Task: estimate the harmonic transition-state theory on RPBE//rev-vdW-DF2 result for the H-transfer step from adsorbed CH3CH2C(C)O to the Ru(10-15) surface, CH3CH2C(C)O* → CH3CHC(C)O* + H*.
Answer: decadic logarithm of the forward rate coefficient in s⁻¹ at 200 °C 9.5, decadic logarithm of the forward rate coefficient in s⁻¹ at 300 °C 10.0, decadic logarithm of the forward rate coefficient in s⁻¹ at 400 °C 10.4 and log10 kb (s⁻¹ per site, unit coverages) at 300 °C 5.7

Q: What does harmonic transition-state theory on RPBE//rev-vdW-DF2 give for the H-transfer step from adsorbed AlH3Cl to the Mo(110) surface, AlH3Cl* → AlH2Cl* + H* (remark: a bond is so stretched that an adsorbate may be little more than its pieces; the program warned about an electronic state; the barrier may be too low, as DFT didn't follow the whole path)?
A: The decadic logarithm of the forward rate coefficient in s⁻¹ at 200 °C is 8.1, the decadic logarithm of the forward rate coefficient in s⁻¹ at 300 °C is 9.0 and the decadic logarithm of the forward rate coefficient in s⁻¹ at 400 °C is 9.6.